First-principles data

formula & space group & case & theory & result \\
\hline
HfNbCN & P4/mmm & +1% biaxial strain in the (001) plane & DFT-PBE & density of states N(E) averaged over approximately E$_F$ ± 0.2 eV 0.368 states/eV per atom; ⟨v$_F$⟩ 7.712 10⁵ m/s; strain energy per atom 4.445 meV/atom; ⟨σ$_∥$⟩ (tension positive) 6.429 GPa \\
LaAlGe & I41md & +1.5% uniaxial strain along [110] & DFT-PBEsol & density of states N(E) averaged over approximately E$_F$ ± 0.2 eV 0.244 states/eV per atom \\